| formula | space group | system | method | calculated band gap [eV] | measured |
|---|---|---|---|---|---|
| monoclinic Si₂GeSn | P2/m | - | HSEsol | 0.2 | - |
| tetragonal IrBaGe | P4/nmm | (100)-oriented surface, 6.3 Å film | HISS+SOC | 0.0 | - |
| tetragonal Cu₄Ag | P4/mmm | (101)-oriented surface, 10.6 Å film | HSE06 | 0.0 | - |
| tetragonal BeLiNaGeSe₄ | I4̄ | - | HSE03 | 2.9 | - |
| trigonal Ru₃Zr₂Hf | P3̄m1 | (101̄0)-oriented surface, 11.8 Å film | HISS | 0.0 | - |
| Mg2Si | Pnma | (001) surface, 4.0 Å film | EV93 | 0.0 | bulk Mg2Si (cubic, Fm-3m): band gap = 0.77 eV |
| CsBr2 | I4/mmm | (110) surface, 3.4 Å film | HSE06 | 3.4 | - |
| tetragonal Al₄PdY₅ | P4/mmm | - | HSE06 | 0.0 | - |
| SrTcO3 | C2/m | (100) surface, 6.1 Å film | r2SCAN+D3(BJ)-ATM | 0.9 | - |
| alpha-FeSi₂ | - | - | HISS | 0.0 | FeSi2 (β, Cmce): band gap = 0.86 eV (quasidirect) |
| C14 Os₂Ce | - | (101̄0)-oriented surface, 9.2 Å film | r2SCAN | 0.0 | bulk Os2Ce (C14 (MgZn2 type), P63/mmc): band gap = 0 eV (a metal, no gap) |
| tetragonal BeLiSb | P4/nmm | - | PBEsol+D3(BJ) | 0.7 | - |
| RuCu5 | C2/m | (100) surface, 3.8 Å film | HSE06 | 0.0 | - |
| orthorhombic SnGeO₄ | Pmmm | - | r2SCAN | 1.6 | - |
| orthorhombic NiHfSi₃ | Cmmm | (100)-oriented surface, 7.7 Å film | HISS | 0.0 | - |
| In₂ZnSc | - | (001)-cut slab, about 7 Å thick ({0001} on the underlying hexagonal axes), with Hg for the outermost In | HISS+SOC | 0.0 | - |
| orthorhombic CdTe | Pbca | (001)-oriented surface, 8.0 Å film | HSE06 | 2.4 | bulk CdTe (phase not stated): band gap = 1.44 eV (298 K, one of two phases listed, phase not identified) |
| NiRu₂Mo | - | (100)-cut slab, about 8 Å thick ({11-20} on the underlying hexagonal axes) | r2SCAN | 0.0 | - |
| orthorhombic Al₂Ni₃Ru₂Si₃ | Amm2 | - | vdW-DF3-opt2 | 0.0 | - |
| LaSc2Ni | P4/mmm | - | HSE06 | 0.0 | - |
| CaGeO₃ perovskite | Pnma | (100)-oriented surface, 8.0 Å film | PBEsol | 1.9 | - |
| triclinic PtSnTe₄ | P1̄ | - | rev-vdW-DF2 | 0.0 | - |
| tetragonal CuNiLaSi₂ | P4/nmm | (100)-oriented surface, 8.2 Å film | HSE06 | 0.0 | - |
| monoclinic AgLa₃O₆ | P2/m | (110)-oriented surface, 9.5 Å film | HSEsol | 2.5 | - |
| monoclinic TiAsSe₄ | P2/m | - | HSE06+D3(BJ) | 0.0 | - |
| monoclinic Ga₂ZnMg₃Y₆ | Cm | - | HSE06 | 0.0 | - |
| monoclinic Al₈Ir₂Ge | C2/m | (010)-oriented surface, 21.4 Å film | rev-vdW-DF2 | 0.0 | - |
| monoclinic Ni₅Pd₂Fe | C2/m | - | HSE06 | 0.0 | - |
| orthorhombic AlGa₄PSb₄ | Imm2 | - | HSE06 | 0.9 | - |
| rhombohedral In₃Te | R3̄m | (112̄0)-oriented surface, 8.2 Å film | HSE06 | 0.0 | - |
| monoclinic ScLu₃C₂F₄ | Cm | - | RS-DDH | 2.1 | - |
| tetragonal ScY₂Ge₂ | P4/mbm | (100)-oriented surface, 14.5 Å film | HSE06 | 0.0 | - |